Task: estimate the MACE-MPA-0 (machine-learned potential) result for Ta$_{2}$S$_{5}$ (space group Pbam) (remark: without LO-TO splitting).
Answer: top optical phonon 403 cm⁻¹

Task: estimate the r2SCAN result for Y2ScAlN4 (space group P2/m) (at 2 GPa).
Answer: longest distance from Sc to its first shell of neighbours 2.277 Å and change in volume -1.035 %

Task: estimate the GFN1-xTB (tight binding) result for GeSi$_{5}$N$_{8}$ (space group I$\bar{4}$) (-1% (110) biaxial strain).
Answer: theoretical band gap 3.9 eV

Q: What does r2SCAN give for K$_{2}$Ni$_{2}$O$_{3}$F$_{2}$ (space group C2/m)?
A: The net moment is 0.0 μB per atom.

Q: What does MACE-MPA-0 (machine-learned potential) give for ZrGeSiO6 (space group P2)?
A: The volume is 19 Å³ per atom.

Task: estimate the PBEsol result for NbSi$_{5}$C$_{6}$ (space group P3m1).
Answer: density of states within about 0.4 eV of the Fermi level 0.200 states/eV per atom

Task: estimate the SevenNet-0+D3(BJ) (machine-learned potential) result for Sn$_{2}$SSe$_{3}$ (space group P3m1).
Answer: volume 24 Å³ per atom

Q: What does HSE06 give for a sheet of SnSTe (remark: doubtful: this k-mesh is coarse for a metal)?
A: The work function is 5.1 eV.

Task: estimate the SevenNet-l3i5 (machine-learned potential) result for wurtzite AlN (space group P63mc) (-4.5% uniaxial strain along [11-20]).
Answer: energy relative to the unstrained cell 22.35 meV/atom and uniaxial stress, positive in tension -15.43 GPa

Q: What does PBE0@PBE give for SnS2 (space group Fd-3m)?
A: The theoretical band gap is 2.7 eV.
Experiment gives SnS2 (P-3m1) a band gap of 2.31 eV.

Q: What does PBE give for Sr$_{2}$ZrTiO$_{6}$ (space group Amm2) (initial space group Amm2)?
A: The volume is 14 Å³ per atom.

Q: What does PBEsol give for K3PS4 (space group I-42m)?
A: The mean electron mass is 0.49 electron masses.

Task: estimate the RPBE result for Sc$_{2}$LuAlO$_{6}$ (space group R3).
Answer: energy of formation -3.3 eV per atom

Q: What does PBE give for K$_{2}$AuInI$_{6}$ (space group P4/mmm)?
A: The density is 4.528 g/cm³, the mean distance to the nearest neighbour is 3.147 Å, the lattice constant a is 5.922 Å, the lattice constant c is 12.04 Å and the mean distance from the K site to its 12 nearest neighbours is 4.228 Å.

Q: What does PBE+D3 give for CaBi$_{3}$ (space group Pm$\bar{3}$m)?
A: The volume is 31 Å³ per atom.

Task: estimate the PBEsol result for Ca$_{2}$ZrPtO$_{6}$ (space group C2/m).
Answer: mean distance from the Zr site to its 6 nearest neighbours 2.097 Å